Calculated properties

Compound, Space group, Case, Theory, Remark, Result
tetragonal Al30HfNb3Ta2Zr4, I4mm, -, DFT-PBEsol, -, enthalpy of formation -0.41 eV/atom
"fcc Al(100)/cubic CaO(100) interface, lattice match 2", -, -, r2SCAN+rVV10 with HSE06 band edges, this method failed a lab check: a barrier's change between two metals on one substrate, electron Schottky barrier 1.85 eV; hole Schottky barrier 3.46 eV
orthorhombic AlC2Nb2Zr, Cmcm, -, DFT-r2SCAN, -, shear modulus of elasticity 127 GPa; modulus of elasticity in tension 312 GPa
film of hexagonal K3Sb(10-10) on orthorhombic Rb2PtS2(011), -, -, r2SCAN+rVV10, -, work of separation 0.351 J m-2; closest atomic contact across the interface 3.07 angstrom; interfacial dipole energy 0.384 eV
cubic KCl(100)/orthorhombic In4Te3(010) interface, -, -, r2SCAN+rVV10 with HSE06 band edges, -, valence band offset (film relative to the substrate) -3.23 eV; conduction band offset (film relative to the substrate) 2.90 eV
"Al0.75Ga0.25As–MgS heterointerface, pseudomorphic on GaAs(110)", -, -, HSE06 with spin–orbit coupling, -, valence band offset (first layer relative to the second layer) 2.48 eV; computed bandgap of the first layer 1.95 eV; computed bandgap of the second layer 4.53 eV
cubic PbS(110)/tetragonal ScPO4(100) interface, -, -, r2SCAN+rVV10 with HSE06 band edges, -, valence band offset (film relative to the substrate) 3.70 eV; conduction band offset (film relative to the substrate) -2.56 eV
Ti5Ge3 contact to GaP(001), -, -, DFT-r2SCAN, -, specific interface energy γ_i 0.283 J m-2
alumotantite (AlO4Ta), -, -, DFT-r2SCAN, -, shear modulus of elasticity 143 GPa; modulus of elasticity in tension 363 GPa
orthorhombic Mn4O9Zn5, Cmc21, -, DFT-r2SCAN, -, calculated density 5.19 g cm⁻³; E_hull (compound itself excluded from the hull) 12 meV atom⁻¹; E_coh 4.29 eV/atom
"film of hexagonal LaCu2(0001) on cubic SrO(100), lattice match 2", -, -, r2SCAN+rVV10, this method failed a lab check: work of separation, work of separation 1.05 J m-2
film of hexagonal BaAgSb(0001) on trigonal AlPO4(0001), -, -, r2SCAN+rVV10, -, closest atomic contact across the interface 2.61 angstrom
triclinic Ca4O12PbTi3, P-1, -, DFT-r2SCAN, -, enthalpy of formation -3.04 eV/atom
film of cubic BaF2(111) on cubic Xe(111), -, -, r2SCAN+rVV10, -, work of separation 0.176 J m-2; closest atomic contact across the interface 3.69 angstrom; interfacial dipole energy 0.198 eV
hexagonal Nd2PtSi3, P6222, -, DFT-r2SCAN, -, enthalpy of formation -1.09 eV/atom
orthorhombic B6CuV5, Pmmn, -, DFT-r2SCAN, -, work of adhesion to the (001) face of MgO calculated with the r²SCAN meta-GGA 1.14 J m-2; interfacial excess energy per unit area in contact with MgO(001) at the r²SCAN level 2.35 J m-2; r2SCAN ratio of work of adhesion on MgO(001) to work of cohesion 0.24
hexagonal Al3Hf4Sc2, P63/mcm, -, DFT-PBEsol, the magnetic order is undecided, magnetic moment 0.04 Bohr magnetons per atom
InIr on amorphous Al2O3, -, -, DFT-r2SCAN, a learned potential made the glass; this method failed a lab check: effective work function on HfO₂, "Φ_m,eff 4.23 eV"
cubic SrO(100)/hexagonal GaN(10-10) interface, -, -, r2SCAN+rVV10 with HSE06 band edges, -, valence band offset (film relative to the substrate) -1.24 eV; conduction band offset (film relative to the substrate) 0.339 eV
NaLaO2, I41/amd, -, DFT-r2SCAN, -, shear modulus of elasticity 36 GPa; modulus of elasticity in tension 94 GPa
film of hexagonal TaSi2(0001) on hexagonal BN(0001), -, -, r2SCAN+rVV10, -, closest atomic contact across the interface 2.86 angstrom; interfacial dipole energy 0.738 eV
"cubic BaF2(111)/chalcopyrite AgAlTe2(101) interface, lattice match 2", -, -, r2SCAN+rVV10 with HSE06 band edges, -, valence band offset (film relative to the substrate) -4.59 eV; conduction band offset (film relative to the substrate) 2.28 eV
tetragonal CoTi2W, P4/mmm, -, DFT-r2SCAN, -, mean atomic volume 14.6 A^3/atom
"film of rhombohedral MoB2(01-12) on hexagonal InN(0001)B, lattice match 3", -, -, r2SCAN+rVV10, this method failed a lab check: work of separation, work of separation 3.52 J m-2
cubic AlGa7Sb8, F-43m, -, r2SCAN+rVV10, -, calculated density 5.42 g cm⁻³; E_hull (compound itself excluded from the hull) 1 meV atom⁻¹; E_coh 3.17 eV/atom
cubic BaSe(100)/cubic PbTe(100) interface, -, -, r2SCAN+rVV10 with HSE06 band edges, -, valence band offset (film relative to the substrate) -1.24 eV; conduction band offset (film relative to the substrate) 1.05 eV
"film of fcc Co(100) on rhombohedral B(01-12), lattice match 2", -, -, r2SCAN+rVV10, -, closest atomic contact across the interface 1.89 angstrom; interfacial dipole energy -0.106 eV
"Fm-3m Th(111) on P63mc AlN(0001)B, fit 2", -, -, r2SCAN+rVV10 with HSE06 band edges, this method failed a lab check: a barrier's change between two metals on one substrate, electron Schottky barrier 1.87 eV; hole Schottky barrier 3.77 eV
film of tetragonal Zr3Te(100) on rock-salt LiF(100), -, -, r2SCAN+rVV10, -, closest atomic contact across the interface 2.35 angstrom; interfacial dipole energy 1.64 eV
amorphous SiO2/HfO2 with an oxide layer of 75% Rb and 25% La, -, -, DFT-r2SCAN, a learned potential made the glass, shift in threshold voltage -1.80 V; added thickness 2.92 angstrom; ΔE per cation vs. crystalline oxide -1.48 eV
TaRu4Al3, P4/mmm, partner: MgO(001), DFT-r2SCAN, -, work of adhesion to the (001) face of MgO calculated with the r²SCAN meta-GGA 2.10 J m-2; r2SCAN ratio of work of adhesion on MgO(001) to work of cohesion 0.37
Fm-3m LiF(100) on Pm-3m RbCaF3(100), -, -, r2SCAN+rVV10, -, work of separation 0.446 J m-2; closest atomic contact across the interface 2.06 angstrom; interfacial dipole energy 1.11 eV